Computed values

An ultrathin sheet of HfO<sub>2</sub> was studied in GGA-PBEsol, where its electron band mass equals 1.42 m_e.
Ba3O2Se (I4/mmm) was studied in GGA-PBEsol, where its electron band mass equals 0.38 m_e.
InTaN<sub>2</sub>O (No. 12) was studied in GGA-PBEsol, where its electron band mass equals 0.44 m_e.
Within WC, an ultrathin sheet of Hf<sub>2</sub>ZrS<sub>5</sub>Se (remark: doubtful) is found to have an electron band mass of 0.44 m_e.
Within rev-vdW-DF2, SnGeSe<sub>2</sub> (No. 31) (biaxial ε<sub>∥</sub> = +1.6%, (010) plane) is found to have an electron band mass of 0.30 m_e.
MgZn<sub>6</sub>Se<sub>7</sub> (No. 160) (biaxially strained by +1.6% in the (0001) plane, cell otherwise fixed) was studied in PBE+D3(BJ), where its electron band mass equals 0.10 m_e.
LiNbO3-type MnTiO<sub>3</sub> (at 4 gigapascals) was studied in GGA-PBEsol (remark: doubtful), where its electron band mass equals 1.92 m_e.
K<sub>3</sub>LiO<sub>2</sub> (No. 224) was studied in r²SCAN, where its electron band mass equals 0.45 m_e.
SiGeN<sub>2</sub>O (No. 4) (biaxial ε<sub>∥</sub> = +1%, (100) plane) was studied in GGA-PBE, where its electron band mass equals 0.42 m_e.
Within GGA-PBE, Al5C3N (P63/mmc) is found to have an electron band mass of 0.35 m_e.
Within PBE+D3(BJ), AlGa3B4N4P4 (P-6m2) (+2% biaxial strain in the (0001) plane) (remark: doubtful: the gap is so narrow that the bands may be inverted) is found to have an electron band mass of 0.12 m_e.
Within GGA-PBE, an ultrathin sheet of SnGe<sub>3</sub>Se<sub>4</sub> (in-plane strain: -1.6%, biaxial) is found to have an electron band mass of 0.18 m_e.
InGa<sub>5</sub>N<sub>6</sub> (No. 8) was studied in GLLB-SC, where its electron band mass equals 0.17 m_e.
AlBN<sub>2</sub> (No. 115) (biaxial ε<sub>∥</sub> = -2%, (100) plane) was studied in GGA-PBE, where its electron band mass equals 0.43 m_e.
Sr<sub>2</sub>HfTiO<sub>6</sub> (No. 123) (biaxially strained by -1.5% in the (100) plane, cell otherwise fixed) was studied in GGA-PBEsol, where its electron band mass equals 0.58 m_e.
Within rev-vdW-DF2, Pb<sub>2</sub>SSe (No. 38) is found to have an electron band mass of 0.14 m_e.